Crystal, Symmetry, Functional, Real dielectric function ε_1(633 nm), Imaginary permittivity ε″ at 633 nm
rhombohedral ZrTiC2, R-3m, r²SCAN, 5.2, 16